DFT results

Compound; Symmetry; Case; Functional; Remark; Surface energy [J/m²]
Cs2VCl6; Fm-3m; (331) surface; r²SCAN; -; 0.12
Ge₂Mg₂P₃Sb; C2, monoclinic; (001) facet; r²SCAN; may be polar; 0.80
FeNbSb half-Heusler; -; (331) facet, spin polarization neglected; r²SCAN; may be polar; 2.23
orthorhombic ZnSiN2; Pna21; (210) surface; r²SCAN; may be polar; 2.31
B₂CoMn; Pmc2₁, orthorhombic; (102) facet; r²SCAN; -; 1.97
In₂NTi₂; R3̄m, rhombohedral; (0001) facet; r²SCAN; -; 0.80
AuIn₄Ni; P4/mmm, tetragonal; (100) facet, spin polarization neglected; r²SCAN; -; 0.88
BaKPSe₄; Pnma, orthorhombic; (302) facet; r²SCAN+rVV10; perhaps lowered by a distortion; 0.30
MnVO4; Cmcm; (121) surface; r²SCAN; -; 0.58
MoNb₂Ti₃; P2₁/m, monoclinic; (010) facet; r²SCAN; -; 2.17
Ho2Al3Si2; C2/m; (111) surface; r²SCAN; -; 1.24
AgAlSTe; Cc, monoclinic; (110) facet; r²SCAN+rVV10; -; 0.48